[RPBE on r2SCAN geometries] trimethylsilylated α-cristobalite SiO2(101) (2.4 OSiMe3/nm², 2.4 OH/nm²), one impact of a neutral 25 eV Ar atom, incidence along the normal, b = 0.87 Å to H at height 2.2 Å above the top and b = 1.28 Å to C at height 1.2 Å above the top, aimed 0.1 Å from the highest Si atom, slab at 0 K (remark: not checked against measurements; a longer run might end differently; one trajectory, not a mean): net impact-induced energy change after slab relaxation, counting departed species at rest and taking the unimpacted slab plus free projectile as zero = 3.53 eV
[r2SCAN] F-modified Si(100) (13.5 F nm⁻² added to the bare p(2×2) buckled-dimer reconstruction), one impact of a neutral 50 eV Ar atom, incident at 55° from the normal, on a line that passes 1.98 Å from F 1.0 Å above the top and 0.81 Å from F 0.9 Å above the top, slab at 0 K (remark: not checked against measurements; the slab is thin for this impact; one trajectory, not a mean): net impact-induced energy change after slab relaxation, counting departed species at rest and taking the unimpacted slab plus free projectile as zero = 7.74 eV